Simulation summary

crystal  space group  case  functional  remark  result
Hf<sub>2</sub>Ni<sub>3</sub>Cu<sub>4</sub>  C2/m  -  DFT-PBEsol  -  electronic DOS in a window of about ±0.2 eV centered on the Fermi energy 0.452 states/eV per atom; G<sub>Hill</sub> 84.26 GPa; VRH Young's modulus 219.1 GPa; isotropic Poisson ratio (VRH) 0.300; longitudinal acoustic velocity (polycrystalline average) 5.108 km/s; isotropic aggregate V<sub>S</sub> 2.729 km/s
Ti<sub>2</sub>Pt<sub>3</sub>Zn<sub>2</sub>  R-3m  (0001) surface, 6.6 Å slab  DFT-HSE06  -  electronic DOS in a window of about ±0.2 eV centered on the Fermi energy 0.441 states/eV per atom
HfZr<sub>2</sub>Se<sub>3</sub>Te<sub>3</sub>  Cm  -  r²SCAN+SOC  -  electronic DOS in a window of about ±0.2 eV centered on the Fermi energy 0.167 states/eV per atom
Ca2AuGa  Fm-3m  (110) surface, 10.2 Å film  DFT-r2SCAN  doubtful  electronic DOS in a window of about ±0.2 eV centered on the Fermi energy 0.637 states/eV per atom
Sc<sub>2</sub>Cu<sub>2</sub>Bi  P4/mbm  (101) surface, 8.4 Å slab  DFT-r2SCAN  -  electronic DOS in a window of about ±0.2 eV centered on the Fermi energy 0.591 states/eV per atom
Mg<sub>3</sub>Y<sub>3</sub>Ir<sub>2</sub>Au  P-62m  (10-10) surface, 19.1 Å slab  v2-sregTM  -  electronic DOS in a window of about ±0.2 eV centered on the Fermi energy 0.621 states/eV per atom
Ba<sub>3</sub>Zn<sub>2</sub>Ge<sub>4</sub>  C2/m  -  r²SCAN+rVV10  -  electronic DOS in a window of about ±0.2 eV centered on the Fermi energy 0.235 states/eV per atom
PtPS  P2<sub>1</sub>3  (001) surface, 8.7 Å slab  r²SCAN+D3(BJ)  -  electronic DOS in a window of about ±0.2 eV centered on the Fermi energy 0.335 states/eV per atom
ZrTi<sub>2</sub>C<sub>3</sub>  I4/mmm  -  r²SCAN+SOC  -  electronic DOS in a window of about ±0.2 eV centered on the Fermi energy 0.125 states/eV per atom
SrPd2Ge2  I4/mmm  (100) surface, 4.4 Å film  r²SCAN+rVV10  -  electronic DOS in a window of about ±0.2 eV centered on the Fermi energy 0.666 states/eV per atom
TaAu<sub>2</sub>Cu  -  film, in (110) orientation,, thickness ≈ 8 Å, Ag substituted for the outermost Au  DFT-HSE06  -  electronic DOS in a window of about ±0.2 eV centered on the Fermi energy 0.584 states/eV per atom
Ir<sub>2</sub>B<sub>3</sub>  P6<sub>3</sub>/mmc  (10-10) surface, 5.4 Å slab  DFT-PBEsol  -  electronic DOS in a window of about ±0.2 eV centered on the Fermi energy 0.174 states/eV per atom
Ba<sub>2</sub>Cu<sub>3</sub>O<sub>5</sub>  Immm  (010) surface, 7.9 Å slab  BEEF-vdW  -  electronic DOS in a window of about ±0.2 eV centered on the Fermi energy 0.465 states/eV per atom
orthogersdorffite (nickel arsenide sulfide)  -  (100) surface, 8.4 Å slab  DFT-HSE06  -  electronic DOS in a window of about ±0.2 eV centered on the Fermi energy 0.322 states/eV per atom
Y<sub>2</sub>C (yttrium hypocarbide)  P-3m1  (11-20) surface, 5.3 Å slab  r²SCAN+SOC  -  electronic DOS in a window of about ±0.2 eV centered on the Fermi energy 0.744 states/eV per atom
Ca<sub>2</sub>Ag  Pnma  (110) surface, 3.5 Å slab  MVS  doubtful  electronic DOS in a window of about ±0.2 eV centered on the Fermi energy 0.755 states/eV per atom
Ni6Zn8Ga  R-3  (10-11) surface, 11.1 Å film  DFT-PBEsol  -  electronic DOS in a window of about ±0.2 eV centered on the Fermi energy 0.525 states/eV per atom
BaIr<sub>8</sub>P<sub>4</sub>  I4/m  (110) surface, 14.6 Å slab  DFT-HSE06  -  electronic DOS in a window of about ±0.2 eV centered on the Fermi energy 0.323 states/eV per atom
V2ZnN  R-3m  (11-20) surface, 5.7 Å film  SG4  -  electronic DOS in a window of about ±0.2 eV centered on the Fermi energy 0.897 states/eV per atom
Au<sub>5</sub>Ag<sub>4</sub>  I4/mmm  (100) surface, 8.6 Å slab  r²SCAN+D4  -  electronic DOS in a window of about ±0.2 eV centered on the Fermi energy 0.285 states/eV per atom
antifluorite potassium hexabromoiridate  -  (111) surface, 5.9 Å slab  DFT-HSE06  doubtful: the cells may be in different spin or electronic states, so their differences needn't come from the stated change  electronic DOS in a window of about ±0.2 eV centered on the Fermi energy 1.144 states/eV per atom
Zr<sub>3</sub>FeAl<sub>3</sub>Si<sub>2</sub>  P-62m  (10-10) surface, 5.7 Å slab  DFT-PBEsol  -  electronic DOS in a window of about ±0.2 eV centered on the Fermi energy 0.623 states/eV per atom
Ta<sub>6</sub>Co<sub>7</sub>  R-3m  (10-11) surface, 12.3 Å slab  DFT-HSE06  -  electronic DOS in a window of about ±0.2 eV centered on the Fermi energy 0.581 states/eV per atom
Sn<sub>2</sub>Te<sub>3</sub>  R-3m  -  MS1  -  electronic DOS in a window of about ±0.2 eV centered on the Fermi energy 0.499 states/eV per atom